Compound; Symmetry; Case; Theory; Remark; Result
LaNiCu2; P-1; -; MACE-MPA-0 (machine-learned potential); doubtful: it relaxed to a cell whose proportions differ from the given one's by over 8%; "shear modulus (Hill average) 21.11 GPa; Young's modulus (Hill average) 57.74 GPa; Poisson's ratio (Hill average) 0.367; longitudinal speed of sound in a polycrystal 3.628 km/s; transverse speed of sound in a polycrystal 1.661 km/s; elastic Debye temperature 214.2 K"
Ga6Se5S; P3m1; neutral V_Se (site 2 of 5), supercell size: 36 atoms; rVV10; -; "calculated widest gap near the Fermi level 0.316 eV; calculated gap between filled and empty levels 0.316 eV"
ScNiAlN; P4/nmm; (1 0 0) face, film thickness 9.9 Å; MS-B86bl; -; work function 3.46 eV
Cr4Ru8BeSn3; Pm-3m; -; DFT-PBEsol; not the ground state; net magnetic moment 0.40 μB/atom
SrPdIn; P-6m2; -; DFT-r2SCAN; -; density of states within about 0.4 eV of the Fermi level 0.602 states/eV per atom
LaCo2Ga5; Immm; -; DFT-HSE06; -; calculated band gap 0.00 eV
Rh2ZnIn5; P42/m; (0 0 1) face, film thickness 3.6 Å; DFT-r2SCAN; -; calculated band gap 0.00 eV
Bi2Sb4STe8; Cm; 2D sheet, 1 layer thick; HSE06+D3; -; calculated band gap 1.05 eV